* 4H-SiC/a-Ti0.9Tb0.1O1.95 interface: r2SCAN with hybrid band edges (remark: a learned potential made the glass; this method failed a lab check: barrier for electrons; 4f levels left out) electron barrier -0.295 eV
* Bi(0001) coating on LiTaO3(11−20): r2SCAN+rVV10 with HSE06 band edges electron barrier 1.74 eV
* Mg5Ga2/3C-SiC(100) stack: r2SCAN with HSE06 band edges (remark: this method failed its lab check) electron barrier 0.78 eV, hole barrier 1.44 eV
* Sb(01-12)/monolayer BiOBr junction: r2SCAN+rVV10 with HSE06 band edges (remark: this method failed a lab check: a barrier's change between two contacts, against spectra) electron barrier -0.383 eV
* Co(0001) coating on LaScO3(010): r2SCAN+rVV10 with HSE06 band edges electron barrier 2.90 eV
* monolayer PbI2 on NbSe2: r2SCAN+rVV10 with HSE06 band edges (remark: this method failed a lab check: a barrier's change between two contacts, against spectra) electron barrier 1.363 eV
* I41md NbP(001) on Pmn21 Cu2MgSiSe4(110): r2SCAN+rVV10 with HSE06 band edges (remark: this method failed a lab check: a barrier's change between two metals on one substrate) electron barrier 1.22 eV, hole barrier 0.90 eV
* ZrSi2(021) [Cmcm]/ZnSb(100) [Pbca] stack: r2SCAN+rVV10 with HSE06 band edges (remark: this method failed a lab check: a barrier's change between two metals on one substrate) electron barrier 0.54 eV, hole barrier 0.03 eV